Simulation summary

compound	symmetry	system	theory	remark	result
Cr₂Fe₃Co₂	Cm	-	r2SCAN	doubtful: it relaxed to a cell whose proportions differ from the given one's by over 8%	density of states within about 0.2 eV of the Fermi energy 0.873 states/eV per atom; near-E_F spin polarization -1.71 %; largest local spin magnetic moment μ_spin 2.796 Bohr magnetons
W₅Ta₄Co	P4/mmm	in the unit cell of Nb₅Ta₄Co	SOGGA11	-	density of states within about 0.2 eV of the Fermi energy 0.738 states/eV per atom; near-E_F spin polarization -5.13 %; largest local spin magnetic moment μ_spin 1.202 Bohr magnetons
delta-TiH₂	-	uniaxial strain ε = +2% along [110]	LDA	-	density of states within about 0.2 eV of the Fermi energy 0.398 states/eV per atom; E_strain -2.407 meV atom⁻¹; tension-positive uniaxial stress -0.936 GPa
La₂Pt₃Zn₃	Amm2	-	r2SCAN	-	density of states within about 0.2 eV of the Fermi energy 0.523 states/eV per atom
ErLi₂Au₃	P4/mmm	-	PBEsol	not the ground state; doubtful: the run may have ended in a false, metastable or unconverged electronic or spin state	density of states within about 0.2 eV of the Fermi energy 1.617 states/eV per atom; near-E_F spin polarization -80.64 %
Ba₂Pd₂Ag	C2/c	-	r2SCAN	-	density of states within about 0.2 eV of the Fermi energy 0.409 states/eV per atom; Voigt–Reuss–Hill shear modulus 16.76 GPa; Hill-averaged Young's modulus 44.95 GPa; Hill-averaged Poisson ratio 0.341; speed of sound (longitudinal, polycrystalline) 3.072 km/s; aggregate shear-wave velocity V_S 1.508 km/s
CrB-type ScSi	Cmcm	under 8 GPa	LDA	-	density of states within about 0.2 eV of the Fermi energy 0.522 states/eV per atom; mean Fermi velocity ⟨v_F⟩ 4.234 10⁵ m/s
TaNi₆Si	P4/mmm	-	PBEsol	-	density of states within about 0.2 eV of the Fermi energy 0.512 states/eV per atom
LaCuO₃	R-3c	under biaxial strain of -0.5% in the (0001) plane	vdW-DF-cx	-	density of states within about 0.2 eV of the Fermi energy 0.279 states/eV per atom; E_strain 0.420 meV atom⁻¹; mean in-plane normal stress in the tension-positive convention -1.273 GPa
WIr₅	Amm2	-	LDA	-	density of states within about 0.2 eV of the Fermi energy 0.797 states/eV per atom
Ta4Pd3Au	Pm	-	PBEsol	-	density of states within about 0.2 eV of the Fermi energy 0.690 states/eV per atom
Hf₃GeN	Cmcm	-	PBEsol	-	density of states within about 0.2 eV of the Fermi energy 0.381 states/eV per atom
SrCu₂GeSb₂	P-3m1	ε_biax = +2% in the (0001) plane, all other strains zero	PBEsol	-	density of states within about 0.2 eV of the Fermi energy 0.155 states/eV per atom; E_strain 8.791 meV atom⁻¹; mean in-plane normal stress in the tension-positive convention 3.061 GPa
Zr2CdC	P63/mmc	-	r2SCAN	-	density of states within about 0.2 eV of the Fermi energy 0.600 states/eV per atom
Au₄AgCuAl₂	R-3m	-	r2SCAN	-	density of states within about 0.2 eV of the Fermi energy 0.243 states/eV per atom
ScAuSn	P-62m	-	r2SCAN	-	density of states within about 0.2 eV of the Fermi energy 0.418 states/eV per atom
TiV3C2N2	P-6m2	-	r2SCAN	-	density of states within about 0.2 eV of the Fermi energy 0.431 states/eV per atom; near-E_F spin polarization 18.54 %; largest local spin magnetic moment μ_spin 0.805 Bohr magnetons
Sr₂Pt	R-3m	-	PBEsol+SOC	-	density of states within about 0.2 eV of the Fermi energy 0.390 states/eV per atom
TiNiAgAl	F-43m	-	r²SCAN-L	-	density of states within about 0.2 eV of the Fermi energy 0.597 states/eV per atom; mean Fermi velocity ⟨v_F⟩ 2.301 10⁵ m/s
Ta₂PdS₆	C2/m	under biaxial strain of +3% in the (100) plane	vdW-DF-C09	-	density of states within about 0.2 eV of the Fermi energy 0.094 states/eV per atom
Fe₂InSi	P4/mmm	in the unit cell of Fe₂AlSi	PBEsol	-	density of states within about 0.2 eV of the Fermi energy 0.825 states/eV per atom; mean Fermi velocity ⟨v_F⟩ 2.451 10⁵ m/s; near-E_F spin polarization -37.71 %; Voigt–Reuss–Hill shear modulus 156.7 GPa; Hill-averaged Young's modulus 411.0 GPa; elastic tensor component C11 505.0 GPa
Ir₄ZnGa₃	P4/mmm	-	r2SCAN	-	density of states within about 0.2 eV of the Fermi energy 0.152 states/eV per atom
TaNiGa	P-62m	ε_biax = +2% in the (0001) plane, all other strains zero	PBEsol	-	density of states within about 0.2 eV of the Fermi energy 0.516 states/eV per atom; E_strain 13.69 meV atom⁻¹; mean in-plane normal stress in the tension-positive convention 8.069 GPa
ScCoZn	Imma	+2% biaxial strain in the (100) plane	PBEsol	-	density of states within about 0.2 eV of the Fermi energy 0.675 states/eV per atom; E_strain 7.234 meV atom⁻¹; mean in-plane normal stress in the tension-positive convention 4.059 GPa